DFT results

amorphous InGaZnO_x (In/Ga/Zn molar ratio 2/1/2), O atom (neighbours Zn at 1.90 Å (which has 4 O), Zn at 2.05 Å (4 O), In at 2.14 Å (6 O); 2.98 Å from the defect) at an O vacancy (charge +2; the missing O was bonded to 1 In, 1 Ga and 1 Zn; nearest metals Zn at 2.3 Å, Ga at 2.7 Å, In at 3.0 Å, In at 3.1 Å and Ga at 3.4 Å)
functional: r2SCAN ΔSCF
remark: not checked against measurements; a learned potential made the glass; without the cell's charged background, about 0.2 eV higher per unit of positive charge
core-level O 1s binding-energy shift (relative to its element's mean in the defect-free film): -0.72 eV

cyclo[C(CHCH2)CCCHCH](ads) + O(ads) → cyclo[C(CHCH)CCCHCH](ads) + OH(ads) on Ru(10-15)
functional: r2SCAN+rVV10//rev-vdW-DF2
remark: not checked against measurements
reaction energy (each species adsorbed separately): 0.10 eV